First-principles data

r2SCAN run on manganese chromium sulfide MnCrS2 (P2, No. 3) finished: magnetic moment = 0.38 μ_B/atom
r2SCAN+U run on cesium rubidium vanadium fluoride CsRbV2F6 (Fm-3m, No. 225) finished: density = 4.74 g/cm^3, energy above the convex hull of competing phases = 9 meV per atom
r2SCAN run on rubidium palladium gold oxide Rb8Pd3Au2O6 (Pmmm, No. 47) finished: calculated band gap E_g = 0.00 eV
r2SCAN run on barium calcium uranium oxide Ba2CaUO6 (Fm-3m, No. 225) finished: density = 6.54 g/cm^3, energy above the convex hull of competing phases = 27 meV per atom, cohesive energy E_c = 6.23 eV per atom
r2SCAN+rVV10 run on Be3Eu3AsP2 (P-62m, No. 189) finished: magnetic moment = 2.53 μ_B/atom
r2SCAN+rVV10 run on potassium copper manganese chloride K2CuMnCl6 (Pbam, No. 55) finished: magnetic moment = 0.40 μ_B/atom
r2SCAN+U run on cobalt zirconium fluoride CoZrF6 (P-1, No. 2) finished: density = 3.67 g/cm^3, energy above the convex hull of competing phases = 21 meV per atom
r2SCAN+U run on Mo2O3 (Pbcn) finished: calculated minimum direct band gap = 3.40 eV
r2SCAN+rVV10 run on cesium mercury palladium chloride Cs2HgPdCl6 (Fm-3m, No. 225) finished: maximum on-site magnetic moment = 0.79 μ_B, J_s = 0.00 T, magnitude of the spin polarization at the Fermi level = 0.0 %, energy change from FM to the most stable non-FM ordering = -54 meV per magnetic atom
r2SCAN+U run on cesium iron titanium oxide CsFeTiO4 (R-3m, No. 166) finished: formation energy from the elements = -2.41 eV per atom
r2SCAN run on Sm2Mg5Ni2Cd intermetallic (Amm2, No. 38) (remark: 4f levels left out) finished: calculated band gap E_g = 0.00 eV
r2SCAN+U run on nickel aluminum oxide NiAl3O6 (P1, No. 1) finished: density = 4.51 g/cm^3, energy above the convex hull of competing phases = 55 meV per atom